First-principles data

Task: estimate the r2SCAN result for the nitrogen–nitrogen complex (N$_{\mathrm{i}}$–N$_{\mathrm{Si}}$) in diamond cubic Si in Fd$\bar{3}$m, #227 (charge 0, C2 symmetry, local vibrational mode: the 2nd highest of 4, shared by the defect's N and N).
Answer: ¹⁴N → ¹⁵N isotope shift of the harmonic frequency with both defect N atoms substituted -20.1 cm⁻¹ and ²⁸Si→³⁰Si isotope shift of the harmonic frequency for one Si atom 1.77 Å from the defect's N -3.6 cm⁻¹

Task: estimate the r2SCAN result for the hafnium–carbon complex (HfAl–CO) in alpha-Al$_{2}$O$_{3}$ in R$\bar{3}$c, #167 (charge +1, C1 symmetry, local vibrational mode: the only one) (remark: its lab check passed, but had no case like this; may lie within the host's longitudinal optical band).
Answer: harmonic isotopic shift Δν relative to ¹²C on ¹³C labeling of the defect's C atom -20.9 cm⁻¹

Q: What does r2SCAN give for interstitial N next to interstitial N in 4H-SiC in P63mc (4H polytype, charge -2, Cs symmetry, local vibrational mode: the 6th highest of 6 found about its light atoms, in a phonon gap) (remark: its lab check passed, but had no case like this; further local modes may be missing)?
A: The ¹⁴N → ¹⁵N isotope shift of the harmonic frequency with both defect N atoms substituted is -4.7 cm⁻¹.